First-principles data

CoAuCu$_4$Sn$_6$ [No. 164], at 20 GPa; DFT-r2SCAN; unit-cell parameter a: 3.919 Å; cell parameter along the c axis: 14.78 Å; density: 10.33 g/cc; mean nearest-neighbour distance: 2.482 Å; min. Cu–1NN distance: 2.384 Å; maximum first-shell bond length around copper: 2.607 Å
V$_4$Co$_5$Sb$_5$ [No. 82], +1% biaxial strain in the (100) plane; DFT-r2SCAN (remark: doubtful); CBM effective mass: 1.20 m₀